{"compound": "Sr2SnH8", "space_group": "C2/m", "method": "DFT (PBEsol)", "median energy of the optical transitions [eV]": 5.816}
{"compound": "silicon(IV) oxide", "space_group": "No. 182", "system": "-2.4% uniaxial strain along [11-20]", "method": "TASK", "median energy of the optical transitions [eV]": 17.21}